First-principles data

Within MACE-MPA-0 (machine-learned potential), the neutral hydrogen interstitial in Eu$_{2}$SO$_{6}$ [C2/c] (36 atoms per supercell, pure elements as reference) is found to have a formation energy of -1.3 eV.

A neutral O vacancy (site 1 of 2) in MgV2HfO6 [R3] (40-atom cell, from the pure elements) was studied in r2SCAN+D3(BJ)-ATM, where its formation energy equals 6.5 eV.

Within HSE06, a neutral zirconium monovacancy in scandium zirconium sulfide (Sc$_{2}$ZrS$_{3}$) [P6$_{3}$/mmc] (36 atoms per supercell, pure elements as reference) (remark: doubtful: it includes the strain energy of another functional's geometry) is found to have a formation energy of 1.1 eV.

The neutral xenon interstitial in yttrium palladium antimonide (YPd$_{6}$Sb$_{4}$) [P$\bar{6}$m2] (33 atoms per supercell, pure elements as reference) was studied in PBEsol, where its formation energy equals 5.4 eV.

Within r²SCAN, a neutral platinum monovacancy in Sr-Mg-Pt-Sn compound SrMgPt$_{2}$Sn [I$\bar{4}$m2] (25 atoms per supercell, pure elements as reference) is found to have a formation energy of 2.2 eV.

Within LDA, neutral antisite iridium on the scandium sublattice (11-fold site) in Sc-Ir-Co compound Sc$_{4}$IrCo$_{2}$ [R$\bar{3}$m] (28 atoms per supercell, pure elements as reference) (remark: doubtful: it includes the strain energy of another functional's geometry) is found to have a formation energy of 0.6 eV.

Within HSE06, a neutral P vacancy in BaPdCu5P2 [P4/mmm] (36-atom cell, from the pure elements) (remark: doubtful: it includes the strain energy of another functional's geometry) is found to have a formation energy of 1.9 eV.

Within PBEsol, a neutral In interstitial in In3GaP4 [I-42m] (32-atom cell, from the pure elements) is found to have a formation energy of 3.3 eV.

Within PBEsol, neutral antisite indium on the gallium sublattice (site 1 of 3) in indium gallium aluminum arsenide (InGa$_{3}$Al$_{2}$As$_{6}$) [Pm] (48 atoms per supercell, pure elements as reference) is found to have a formation energy of 0.3 eV.

A neutral platinum monovacancy (site 3 of 5) in Pt-Pd-Ga compound Pt$_{12}$Pd$_{3}$Ga [P4/mmm] (32 atoms per supercell, pure elements as reference) was studied in r²SCAN, where its formation energy equals 1.2 eV.

Within SG4, a neutral As vacancy (site 2 of 2) in Sc4As3Se [Cmmm] (32-atom cell, from the pure elements) (remark: doubtful: it includes the strain energy of another functional's geometry) is found to have a formation energy of 3.3 eV.

Neutral antisite aluminum on the silver sublattice (site 1 of 2) in Ag-Al compound AgAl [P2$_{1}$/m] (silver-rich, 32 atoms/cell) was studied in r2SCAN+rVV10 (remark: doubtful: it includes the strain energy of another functional's geometry), where its formation energy equals 0.4 eV.